Relaxed structures from a DFT study of the aqueous cleavage of the In-As bond of In(OH)2(H2O)-AsH2 (a cluster model of InAs) by HF; 3 further explicit waters

They can include metastable forms and fragments. Learned potentials proposed many of the starting structures.

An intermediate (1 As, 1 F, 13 H, 1 In and 6 O atoms, singlet), relaxed in B3LYP-D4 in a continuum of water:
22
pbc="F F F"
O -2.138 -0.185 -0.391
In -0.04 -0.358 -0.607
O 2.063 -0.5 -0.389
O 0.174 0.905 1.351
As 0.153 1.939 -2.192
F -0.132 -1.698 -2.22
O -2.429 1.466 1.62
O -0.262 -2.045 0.96
O 2.356 -2.425 1.364
H -2.508 0.171 -1.213
H 2.454 -0.727 -1.246
H -0.737 1.226 1.601
H 0.712 1.701 1.213
H -1.066 2.416 -2.939
H 0.544 3.228 -1.515
H -2.453 0.824 0.841
H -2.873 1.009 2.351
H 1.152 1.943 -3.32
H -0.7 -2.835 0.606
H 0.654 -2.333 1.233
H 2.378 -1.667 0.698
H 2.698 -2.057 2.193

The products' complex (1 As, 1 F, 13 H, 1 In and 6 O atoms, singlet), relaxed in B3LYP-D4 in a continuum of water:
22
pbc="F F F"
O -1.075 -1.073 -1.863
In -1.104 0.522 -0.501
O -3.31 -0.079 0.006
O 1.13 0.922 -0.917
As 2.291 0.06 2.625
F -1.715 1.973 -1.876
O -0.475 -1.146 1.006
O -1.072 1.716 1.196
O 1.486 -1.223 -2.479
H -1.609 -0.847 -2.64
H -3.812 -0.401 -0.761
H 1.653 0.931 -0.099
H -0.223 -1.967 0.553
H 3.55 -0.67 3.065
H 3.047 1.102 1.812
H 0.319 -0.882 1.524
H -3.834 0.654 0.369
H 2.217 0.928 3.872
H -1.299 2.623 0.943
H 1.468 0.153 -1.457
H 1.872 -2.008 -2.063
H 0.495 -1.288 -2.316
